When chlorine-assisted activation H₂* + Cl* → HCl* + H* on Ru(0001) precovered with 6.9 Cl per nm² (slab area 1.02 × 10⁻¹⁴ cm² per cell) is calculated with harmonic transition-state theory on rev-vdW-DF2 (remark: this method missed its lab check on clean surfaces' barriers; an adsorbed state may be short-lived), the lg(k_rev/s⁻¹) at 300 °C, site-normalised, unit coverages is 4.7.
When Al–H bond cleavage in AlH(N(CH₃)₃)* to form Al(N(CH₃)₃)* and H* on Ni(111) is calculated with harmonic transition-state theory on optB88-vdW//rev-vdW-DF2 (remark: the same calculation in rev-vdW-DF2 missed its lab check on barriers), the lg(k_rev/s⁻¹) at 300 °C, site-normalised, unit coverages is 11.0.
When the reaction MoO2F* → MoO2* + F* on Mo(110) precovered with 7.1 C per nm² (1.12 nm² cell) is calculated with harmonic transition-state theory on rev-vdW-DF2 (remark: this method missed its lab check on clean surfaces' barriers; the surface itself rearranges; the layer rearranges into a higher form than its reference, and a lower one may exist; the layer has a lower arrangement that the search missed; the barrier may be too high, as the path starts above the reactants' lowest state; the search may have missed a lower arrangement of the layer; may include a further rebuilding of the surface; DFT didn't follow the whole path), the lg(k_rev/s⁻¹) at 300 °C, site-normalised, unit coverages is -0.4.
When the reaction CN* → C* + N* on Si-terminated tetragonal WSi2(112) is calculated with harmonic transition-state theory on optB88-vdW//rev-vdW-DF2 (remark: the same calculation in rev-vdW-DF2 missed its lab check on barriers; the surface itself rearranges; a much lower path may exist), the lg(k_rev/s⁻¹) at 300 °C, site-normalised, unit coverages is -7.4.
When Ir(CH₂CHCH₂)(CO)₃* + O* -> Ir(CH₂CCH₂)(CO)₃* + OH* on Ir (111) is calculated with harmonic transition-state theory on rev-vdW-DF2 (remark: this method missed its lab check on barriers; the barrier may be far too high, as the path may not begin at the reactant's lowest pose), the lg(k_rev/s⁻¹) at 300 °C, site-normalised, unit coverages is -0.2.
We ran harmonic transition-state theory on r2SCAN+rVV10//rev-vdW-DF2 on H₂ dissociation (H₂* → 2 H*) on Rh(111) with 1.3 preadsorbed Cp ligands per nm² (slab area 1.57 × 10⁻¹⁴ cm² per cell) (remark: the same calculation in rev-vdW-DF2 missed its lab check on clean surfaces' barriers; the slab's lower magnetic state isn't used) and found that its lg(k_rev/s⁻¹) at 300 °C, site-normalised, unit coverages is 7.6 and its log10(reaction probability per collision from the gas) at 300 °C, site blocking by the layer ignored is 0.0.
When the splitting of RuH₂(PF₃)₃* into RuH₂(PF₃)₂* and PF₃* on the RuAl(100) surface with aluminum as the outermost layer is calculated with harmonic transition-state theory on optB88-vdW//rev-vdW-DF2 (remark: the same calculation in rev-vdW-DF2 missed its lab check on barriers; an adsorbate has partly split), the lg(k_rev/s⁻¹) at 300 °C, site-normalised, unit coverages is -13.0.
When the reaction Al(N(CH3)2)2* + TiBr4* → Al(N(CH3)2)2Br* + TiBr3* on Al-terminated γ-TiAl(110) is calculated with harmonic transition-state theory on r2SCAN+rVV10//rev-vdW-DF2 (remark: the same calculation in rev-vdW-DF2 missed its lab check on barriers; the energy of spin polarization is rev-vdW-DF2's; the program warned about an electronic state; close to its periodic image, so may depend on the cell's size; the slab's lower magnetic state isn't used), the lg(k_rev/s⁻¹) at 300 °C, site-normalised, unit coverages is 10.2.